| compound | space group | functional | result |
|---|---|---|---|
| rhombohedral Ca2LaZn2Ge2 (calcium lanthanum zinc germanide) | R-3m | r2SCAN+rVV10 | electrons per atom (filled shells, La 5d) 2.4; band centre from the Fermi level (filled shells, La 5d) -2.21 eV; electrons per atom (filled shells, La 4f) 0.2; band centre from the Fermi level (filled shells, La 4f) -1.81 eV; electrons per atom (filled shells, Zn 3d) 9.9; band centre from the Fermi level (filled shells, Zn 3d) -7.74 eV |
| tetragonal Ti2FeIr2AgAl2 | P-4m2 | DFT (r2SCAN) | electrons per atom (filled shells, Ag 4d) 9.7; band centre from the Fermi level (filled shells, Ag 4d) -6.10 eV; electrons per atom (filled shells, Al 3p) 2.5; band centre from the Fermi level (filled shells, Al 3p) -3.88 eV |